Compound  Case  Method  Remark  Isotropic hyperfine constant a of ⁵⁵Mn [MHz]  Dipolar part T of the ⁵⁵Mn hyperfine interaction (A∥ = a_iso + 2T) [MHz]
GaN  Mg-for-Ga substitution adjacent to a Mn-for-Ga substitution, charge 0, spin 3/2, about Cs symmetry, nucleus: Mn with 4 N at 1.81 to 1.94 Å, part of the defect and with the most spin  r2SCAN on HSE06 geometries  transition-metal guests' couplings missed their lab check; the orbital term is left out, and may be large  -67.3  -36.8